First-principles data

Within DFT-HSE06, monoclinic Pb3WO6 in P2_1/c is found to have a calculated least direct gap of 3.07 eV, a calculated band gap with spin-orbit coupling of 2.94 eV and a calculated least direct gap with spin-orbit coupling of 2.95 eV.

Within DFT-r2SCAN, YAgGa3 in I-4m2 is found to have an electrons per atom (filled shells, Y 4d) of 2.1, a band centre from the Fermi level (filled shells, Y 4d) of -2.42 eV, an electrons per atom (filled shells, Ag 4d) of 9.7, a band centre from the Fermi level (filled shells, Ag 4d) of -5.71 eV, an electrons per atom (filled shells, Ga 4s) of 1.0 and a band centre from the Fermi level (filled shells, Ga 4s) of -7.40 eV.

Within r2SCAN+rVV10, C13H8ClNO3 in P-1 is found to have a mean Bader basin volume (C) of 9.6 Å³, a mean Bader basin volume (H) of 6.9 Å³, a mean Bader basin volume (O) of 15.8 Å³, a mean Bader basin volume (N) of 7.1 Å³ and a mean Bader basin volume (Cl) of 30.2 Å³.

rhombohedral Sr2Pd3Bi in R-3m was studied in DFT-r2SCAN, where its states at the Fermi level per eV per atom of its element (Sr 4d) equals 0.28, its states at the Fermi level per eV per atom of its element (Pd 4d) equals 0.21, its states at the Fermi level per eV per atom of its element (Bi 6s) equals 0.095 and its states at the Fermi level per eV per atom of its element (Bi 6p) equals 0.29.